{"compound": "carbon substituted for silicon near the interface of SiO2 with the (1-100) face of 4H-SiC", "system": "2.7 Å into the amorphous SiO2 from interface 1, at a site bonded to 4 O", "method": "r²SCAN", "remark": "one site in one model; shallow levels aren't counted", "energetically favoured defect charge q throughout the energy gap of 4H-SiC [e]": 0.00}